BiNaS₂(112̄0) in #166, t_film = 8.1 Å / PET-OMAD-S (machine-learned potential) / surface energy: 0.44 J/m2